Calculated properties

| Crystal | Symmetry | Case | experiment | Theory | Result |
|---|---|---|---|---|---|
| cubic Xe | Fm$\bar{3}$m, No. 225 | - | a = 6.24 Å (fcc, 88 K); Xe (solid, Fm-3m): density = 3.77 g/cm³ (solidified gas) | HSE06+D3 | unit-cell parameter a 6.604 Å; density 3.028 g/cc; average distance from each atom to its closest neighbor 4.669 Å |
| Hf3Mn2Pd | P4/mmm | -1% biaxial strain in the (110) plane | - | r²SCAN | unit-cell parameter a 3.188 Å; lattice parameter c 9.503 Å; density 12.93 g/cc; average distance from each atom to its closest neighbor 2.689 Å; d$_{min}$(Hf–first shell) 2.639 Å; distance from Hf to its farthest first-shell neighbor 3.188 Å |
| tetragonal AlGa$_{4}$Co$_{5}$ | P4/mmm, No. 123 | +0.75% axial strain in the [110] direction | - | r²SCAN | unit-cell parameter a 2.852 Å; lattice parameter c 14.13 Å; density 8.678 g/cc; average distance from each atom to its closest neighbor 2.454 Å; d$_{min}$(Co–first shell) 2.450 Å; distance from Co to its farthest first-shell neighbor 2.474 Å |
| monoclinic ScYN$_{2}$ | C2/m, No. 12 | - | - | r²SCAN | unit-cell parameter a 5.772 Å; cell length b 10.02 Å; lattice parameter c 5.754 Å; density 5.130 g/cc; average distance from each atom to its closest neighbor 2.302 Å; lattice angle β of the conventional cell 109.1 deg |